an O vacancy with added 2 F near the interface of amorphous HfO2 on amorphous InGa3Zn2O8 (6.3 Å into the amorphous InGa3Zn2O8 from interface 1) was studied in hybrid DFT (HSE06) (remark: one site in one model; a nearby site is lower; a lower state of another sort isn't counted; a lower structure may be missing; not checked against measurements), where its EB (bound if positive) relative to 2 separate interstitial F atoms at 5.4 Å in a-InGa₃Zn₂O₈, for EF = E_VBM(a-InGa₃Zn₂O₈) equals 3.55 eV and its dissociation energy into 2 separate interstitial F atoms 5.4 Å into amorphous InGa₃Zn₂O₈ (positive if bound), Fermi level at midgap in amorphous InGa₃Zn₂O₈ equals 3.55 eV.